Simulation summary

non-crystalline RuO2 skin on Ru(0001) carrying 3.8 OH groups per nm² (native oxide of ruthenium, modelled), reaction Ru(EtCp)2 → C14H17Ru* + H* (by C-H scission; Ru(EtCp)2 = bis(ethylcyclopentadienyl)ruthenium) at a full inhibitor layer of butanethiol (bound by BuSH + OH* → C4H9S* + H2O; 3.8 per nm²), less one molecule per cell,, 1.57 nm² supercell by r²SCAN+rVV10 (remark: an unconfirmed saddle; its electronic state is in doubt; one patch of a glass that a learned potential made; the reference layer relaxed to a lower form) → reacting H-O distance at the transition state 1.14 Å, reacting C-H distance at the transition state 1.53 Å, reacting C-Ru distance at the transition state 2.48 Å
native oxide of Co metal (wurtzite CoO(0001) model, 5.7 bridging OH groups per nm²), reaction Ru(tmm)(CO)3 → C7H5O3Ru* + H* (by C-H scission, and then H2O leaves to the gas; Ru(tmm)(CO)3 = tricarbonyl(trimethylenemethane)ruthenium) at a full inhibitor layer of 3-hexyne (bound by hexyne + H* → C6H11*; 2.8 per nm²), 1.40 nm² supercell by r²SCAN+rVV10 (remark: an unconfirmed saddle) → reacting H-O distance at the transition state 1.23 Å, reacting C-Co distance at the transition state 2.08 Å, reacting C-H distance at the transition state 1.40 Å, reacting O-Co distance at the transition state 2.82 Å